r2SCAN meta-GGA run on (001) Fe2TmB2 surface (No. 139) (remark: on (001), O next to Tm, H to B and Tm) finished: energy of H2O's fragments side by side in r2SCAN = -2.94 eV
r2SCAN meta-GGA run on (11-20) Ga6Fe6Mn surface (No. 166) (remark: on (11−20), O next to Fe and Ga, H to Fe) finished: energy of H2O's fragments side by side in r2SCAN = -1.18 eV